Calculated properties

HSE06 run on monoclinic ZrHfO4 (space group #7), point defect La_Hf, spin-3/2 center of approximate C1 symmetry in the +2 charge state, polar o-phase, Hf and Zr ordered on alternate (001) planes (remark: a lower, rearranged state exists; the defect's images may have set the spin's place) finished: total hafnium spin population = -0.05 electrons, total lanthanum spin population = 0.04 electrons, total oxygen spin population = 3.06 electrons, total zirconium spin population = -0.05 electrons
DD-PBE0 on HSE06 geometries run on m-HfO2, point defect W_i, spin-1/2 center with charge -1 and roughly C1 symmetry finished: total hafnium spin population = 0.04 electrons, total oxygen spin population = 0.25 electrons, total tungsten spin population = 0.71 electrons
PBEsol on HSE06 geometries run on zircon-type HfSiO4, point defect Va_Hf, charge state -3, total spin 1/2, point group approx. Cs (remark: this charge is never the stable one) finished: total hafnium spin population = -0.01 electrons, total oxygen spin population = 1.02 electrons, total silicon spin population = -0.01 electrons